First-principles data

hybrid DFT (HSE06) run on sapphire (alumina), interstitial aluminum (Al(i)), net spin 0 μB at charge -1 and 1 μB at charge -2, in a metastable form at charge -1 finished: double acceptor level (−/2−) above E_v = 7.44 eV, double acceptor level (−/2−) below E_c = 0.68 eV